{"formula": "Ho-Co-Bi compound Ho6CoBi2", "sg": "P-62m, #189", "xc": "r²SCAN+rVV10", "Ho 5d contribution to N(EF) in states per eV per Ho atom": 0.65, "Co 3d contribution to N(EF) in states per eV per Co atom": 0.30, "Bi 6s contribution to N(EF) in states per eV per Bi atom": 0.008, "Bi 6p contribution to N(EF) in states per eV per Bi atom": 0.075}
{"formula": "Mg2In5Bi5", "sg": "C2/m", "xc": "r²SCAN+rVV10", "In 5s contribution to N(EF) in states per eV per In atom": 0.15, "In 5p contribution to N(EF) in states per eV per In atom": 0.20, "Bi 6s contribution to N(EF) in states per eV per Bi atom": 0.025, "Bi 6p contribution to N(EF) in states per eV per Bi atom": 0.33}
{"formula": "calcium ruthenium arsenide (CaRu4As12)", "sg": "Im-3, #204", "xc": "r2SCAN", "Ca 3d contribution to N(EF) in states per eV per Ca atom": 0.096, "Ru 4d contribution to N(EF) in states per eV per Ru atom": 0.64, "As 4s contribution to N(EF) in states per eV per As atom": 0.003, "As 4p contribution to N(EF) in states per eV per As atom": 0.21}
{"formula": "HfPd3Ga2", "sg": "P-3m1", "xc": "r2SCAN", "Hf 5d contribution to N(EF) in states per eV per Hf atom": 0.78, "Pd 4d contribution to N(EF) in states per eV per Pd atom": 0.22, "Ga 4s contribution to N(EF) in states per eV per Ga atom": 0.051, "Ga 4p contribution to N(EF) in states per eV per Ga atom": 0.29}
{"formula": "iron nickel germanide (Fe6NiGe6)", "sg": "Immm, #71", "xc": "r2SCAN", "Fe 3d contribution to N(EF) in states per eV per Fe atom": 0.58, "Ni 3d contribution to N(EF) in states per eV per Ni atom": 0.86, "Ge 4s contribution to N(EF) in states per eV per Ge atom": 0.021, "Ge 4p contribution to N(EF) in states per eV per Ge atom": 0.18}
{"formula": "yttrium nickel germanide (YNi4Ge)", "sg": "Cmmm, #65", "xc": "r2SCAN", "Y 4d contribution to N(EF) in states per eV per Y atom": 0.46, "Ni 3d contribution to N(EF) in states per eV per Ni atom": 0.62, "Ge 4s contribution to N(EF) in states per eV per Ge atom": 0.049, "Ge 4p contribution to N(EF) in states per eV per Ge atom": 0.37}
{"formula": "lanthanum yttrium cobalt phosphide (LaYCo4P4)", "sg": "P4/mmm, #123", "xc": "r2SCAN", "La 5d contribution to N(EF) in states per eV per La atom": 0.52, "La 4f contribution to N(EF) in states per eV per La atom": 0.12, "Y 4d contribution to N(EF) in states per eV per Y atom": 0.38, "Co 3d contribution to N(EF) in states per eV per Co atom": 0.53, "P 3p contribution to N(EF) in states per eV per P atom": 0.21}
{"formula": "Sr-Rh-Zn compound SrRh4Zn8", "sg": "I4/mmm, #139", "xc": "r2SCAN", "Sr 4d contribution to N(EF) in states per eV per Sr atom": 0.44, "Rh 4d contribution to N(EF) in states per eV per Rh atom": 0.44, "Zn 3d contribution to N(EF) in states per eV per Zn atom": 0.011}